With DFT (r2SCAN), we obtain for a single interstitial Ta atom in a-Si3N4 (net charge +4, Fermi energy at midgap, cell average over ground-state sites) (remark: not checked against measurements; a learned potential made the glass; the guest binds to a flaw of the glass in some cells) a solution energy with bulk tantalum as the reference state of 5.15 eV and an E_sol vs. isolated Ta atom of -2.77 eV.

With RPBE on r2SCAN geometries, we obtain for the Ca_V defect in V2N (No. 162) (Δμi ≤ 0 and vacancy E_f ≥ 0 as the only bounds on the rich limits, no limits from other compounds) (remark: not checked against measurements) a dissolution energy of Ca from bulk Ca (V-rich) of 3.10 eV and a dissolution energy of Ca from bulk Ca (N-rich) of 1.82 eV.

Calculations on the Os_i defect in Ta2N (No. 162) with RPBE on r2SCAN geometries (remark: not checked against measurements) yield an E_sol(Os) vs. bulk Os of 6.04 eV.

With r2SCAN+rVV10 on r2SCAN geometries, we obtain for a single interstitial W atom in a-Si4O5N2 (net charge +1, Fermi energy at midgap, cell average over ground-state sites) (remark: not checked against measurements; a learned potential made the glass) a solution energy with bulk tungsten as the reference state of 4.54 eV and an E_sol vs. isolated W atom of -3.81 eV.

With r2SCAN+rVV10, we obtain for one H2O molecule in La2Si2O7 in non-crystalline form (most stable location in one simulation box, center-to-nearest-atom distance in undisturbed glass: 1.77 Å, shortest contact: H···O 1.46 Å) (remark: not checked against measurements; a learned potential made the glass; bonds of the glass change; for the intact gas, which may also react with the glass; the energy may include a settling of the glass; a lower site may be missing) a ΔE_sol (free gas → dissolved state, negative if exothermic) of -0.91 eV and a zero-point energy (ZPE) contribution to the energy of solution of 0.09 eV.

Calculations on a single interstitial Au atom in a-Si3N4 (net charge +2, Fermi energy at midgap, cell average over ground-state sites) with r2SCAN+rVV10 on r2SCAN geometries (remark: not checked against measurements; a learned potential made the glass; charge or spin leaves the guest in some cells; the guest binds to a flaw of the glass in some cells) yield a solution energy with bulk gold as the reference state of 4.13 eV and an E_sol vs. isolated Au atom of 0.31 eV.

Calculations on the N_i defect in Au (No. 225) (most stable position, N coordination: 4 Au, N source: N2(g)) with r2SCAN+rVV10 on rescaled r2SCAN geometries (remark: the same calculation in r2SCAN missed its lab check on heats of solution) yield an E_sol (no ZPE) of 3.78 eV and a solution energy including r2SCAN zero-point energy of 3.79 eV.

Calculations on the Ta_Al defect in ScAl (No. 221) with DFT (r2SCAN) (remark: not checked against measurements) yield a defect formation energy of dissolved Ta, chemical potentials fixed by bulk Ta and bulk Al of 0.61 eV.

With PBEsol on r2SCAN geometries, we obtain for the Cd_i defect in TaN (No. 189) (remark: not checked against measurements; may not be converged with the cell's size; it pushes an atom of N off its site) an E_sol(Cd) vs. bulk Cd of 11.22 eV.

With DFT (r2SCAN), we obtain for the bound He–vacancy pair, with the vacancy on the Mo site, in Mo3Si (No. 223) (He at Mo vacancy, 2 Mo and 4 Si neighbours, vacancy formation included, He gas and elemental Mo references) (remark: not checked against measurements) an E_sol (no ZPE) of 3.67 eV and a ZPE-corrected solution energy of 3.76 eV.

With RPBE on rescaled r2SCAN geometries, we obtain for the O_i defect in V2AlC (No. 194) (most favorable position, O surrounded by 3 Al and 2 V atoms, with respect to O in gaseous O2) (remark: not checked against measurements) an E_sol (no ZPE) of -2.62 eV and a solution energy including r2SCAN zero-point energy of -2.58 eV.

Calculations on the W_i defect in TaB2 (No. 191) with DFT (r2SCAN) (remark: not checked against measurements; the ideal crystal is unstable in this method; it pushes an atom of B off its site) yield an E_sol(W) vs. bulk W of 10.25 eV.

With PBEsol on r2SCAN geometries, we obtain for Ir on Ta's site in TaC (Fm-3m) (remark: not checked against measurements) a defect formation energy of dissolved Ir, chemical potentials fixed by bulk Ir and bulk Ta of 4.41 eV.

Calculations on a single interstitial Co atom in a-LaAlO3 (net charge +3, Fermi energy at midgap, cell average over ground-state sites) with DFT (r2SCAN) (remark: not checked against measurements; a learned potential made the glass) yield a solution energy with bulk cobalt as the reference state of 1.94 eV and an E_sol vs. isolated Co atom of -2.69 eV.

With r2SCAN+rVV10 on r2SCAN geometries, we obtain for a single interstitial Ga atom in a-Al3O3N (net charge +2, Fermi energy at midgap, cell average over ground-state sites) (remark: not checked against measurements; a learned potential made the glass) a solution energy with bulk gallium as the reference state of 1.77 eV and an E_sol vs. isolated Ga atom of -1.26 eV.

With DFT (r2SCAN), we obtain for the Mn_N defect in Ti2AlN (No. 194) (remark: not checked against measurements) an E_sol(Mn) vs. bulk Mn and N2 of 8.49 eV.

Calculations on the La_Al defect in Ru2Al3 (No. 139) (lowest-energy inequivalent site, rich limits bounded by the elemental phases or spontaneous vacancy formation, competing compounds not considered) with PBEsol on r2SCAN geometries (remark: not checked against measurements) yield a dissolution energy of La from bulk La (Ru-rich) of 1.89 eV and a dissolution energy of La from bulk La (Al-rich) of 3.00 eV.

With PBEsol on r2SCAN geometries, we obtain for V on Al's site in Mo3Al (Pm-3n) (remark: not checked against measurements) a defect formation energy of dissolved V, chemical potentials fixed by bulk V and bulk Al of 1.16 eV.

With RPBE on r2SCAN geometries, we obtain for the Zn_V defect in VN (No. 187) (remark: not checked against measurements; a structure wasn't relaxed in its final electronic state) a defect formation energy of dissolved Zn, chemical potentials fixed by bulk Zn and bulk V of 4.59 eV.

Calculations on the Ge_N defect in HfN (No. 225) with optB86b-vdW on r2SCAN geometries (remark: not checked against measurements) yield an E_sol(Ge) vs. bulk Ge and N2 of 6.34 eV.

With DFT (r2SCAN), we obtain for the Ir_Si defect in TaSi2 (No. 180) (remark: not checked against measurements) a defect formation energy of dissolved Ir, chemical potentials fixed by bulk Ir and bulk Si of 0.93 eV.

With PBEsol on r2SCAN geometries, we obtain for a single interstitial Mo atom in a-MgSiO3 (net charge 0, mean of per-cell minimum-energy sites) (remark: not checked against measurements; a learned potential made the glass) a solution energy with bulk molybdenum as the reference state of 4.81 eV and an E_sol vs. isolated Mo atom of -2.30 eV.

Calculations on the Rh_Si defect in IrSi (No. 62) with RPBE on r2SCAN geometries (remark: not checked against measurements) yield a defect formation energy of dissolved Rh, chemical potentials fixed by bulk Rh and bulk Si of 2.96 eV.

With DFT (r2SCAN), we obtain for the Rh_Si defect in ZrSi2 (No. 63) (most stable of the symmetry-inequivalent sites) (remark: not checked against measurements) a defect formation energy of dissolved Rh, chemical potentials fixed by bulk Rh and bulk Si of -0.48 eV.

Calculations on the bound F–vacancy pair, with the vacancy on the V site, in VSi2 (No. 180) (F uptake from HF with H2 evolution, at a site bordered by 3 Si, counting the cost of creating the vacancy by moving one V to its elemental phase) with DFT (r2SCAN) (remark: not checked against measurements) yield an E_sol (no ZPE) of 4.84 eV and a ZPE-corrected solution energy of 4.77 eV.

With DD-PBE0 on r2SCAN geometries, we obtain for a single interstitial Co atom in a-Ta3N5 (net charge +1, Fermi energy at midgap, cell average over ground-state sites) (remark: not checked against measurements; a learned potential made the glass; the glass settled further in some cells) an E_sol vs. isolated Co atom of -4.80 eV.

With PBEsol on rescaled r2SCAN geometries, we obtain for F trapped at a vacancy of Si in WSi2 (I4/mmm) (F next to 1 W and 4 Si, including the vacancy's formation, F taken from F2 gas, removed Si referred to the pure element) (remark: not checked against measurements; vacancy energies converge slowly with the cell's size in this crystal) an E_sol (no ZPE) of 0.86 eV and a solution energy including r2SCAN zero-point energy of 0.87 eV.

With PBEsol on r2SCAN geometries, we obtain for the Cr_Si defect in TiSi (No. 62) (Δμi ≤ 0 and vacancy E_f ≥ 0 as the only bounds on the rich limits, no limits from other compounds) (remark: not checked against measurements) a dissolution energy of Cr from bulk Cr (Ti-rich) of 0.89 eV and a dissolution energy of Cr from bulk Cr (Si-rich) of 2.60 eV.

Calculations on one H2 molecule in WO3 in non-crystalline form (most stable location in one simulation box, center-to-nearest-atom distance in undisturbed glass: 2.9 Å, shortest contact: H···O 2.67 Å) with r2SCAN on r2SCAN+rVV10 geometries (remark: not checked against measurements; a learned potential made the glass; its cells are open ones, with large voids; a structure isn't fully relaxed) yield a ΔE_sol (free gas → dissolved state, negative if exothermic) of -0.04 eV.

With PBEsol on r2SCAN geometries, we obtain for interstitial Sn in MoC (P-6m2) (remark: not checked against measurements; it pushes an atom of C off its site) an E_sol(Sn) vs. bulk Sn of 11.17 eV.

With RPBE on r2SCAN geometries, we obtain for the La_Ti defect in Ti (No. 194) (remark: not checked against measurements) an E_sol(La) vs. bulk La of 1.69 eV.

Calculations on a single interstitial La atom in a-Ni50Ta50 (starting positions at the largest voids, after relaxation, mean over sites) with RPBE on r2SCAN geometries (remark: not checked against measurements; a learned potential made the glass) yield a solution energy with bulk lanthanum as the reference state of 2.50 eV and a transition-state solution energy for the easiest hop, relative to bulk lanthanum of 4.15 eV.